Calculated properties

Ga₃BiSb₂Se₆Te₃ (space group P31m, No. 157); r2SCAN-L (remark: doubtful: it includes the strain energy of another functional's geometry); ΔH_mix relative to GaSbSe₂Te (P3m1) and GaBiSe₂Te (P3m1): -0.578 meV/atom